Computed values

amorphous In-Ga-Zn-O (In:Ga:Zn = 3:1:2), Zn atom (bonded to 4 O; 3.62 Å from the defect) at an O vacancy (charge +2; the missing O was bonded to 3 In and 1 Zn; nearest metals In at 2.4 Å, In at 2.5 Å, In at 2.6 Å, Zn at 2.8 Å and In at 3.5 Å) by HSE06 on r2SCAN geometries (remark: such values missed their lab check; a learned potential made the glass; the sign means little, as η is near 1) => quadrupole coupling C_Q of ⁶⁷Zn -16.4 MHz
amorphous In-Ga-Zn oxide (In:Ga:Zn = 1:1:4), Zn atom (bonded to 4 O; 2.51 Å from the defect) at interstitial H (charge +1; as a hydroxyl; nearest metals Ga at 2.5 Å, Zn at 2.5 Å, Zn at 2.6 Å, Zn at 2.7 Å and In at 2.8 Å) by HSE06 on r2SCAN geometries (remark: such values missed their lab check; a learned potential made the glass) => quadrupole coupling C_Q of ⁶⁷Zn -19.0 MHz